First-principles data

CsLaTe2O8 (P-3m1) / BEEF-vdW / V/N: 24.8 Å³ per atom
Zr$_{2}$TiS$_{3}$H$_{3}$Cl$_{3}$ (Cm) / MACE-MPA-0+D3(BJ) (machine-learned potential) / V/N: 17.3 Å³ per atom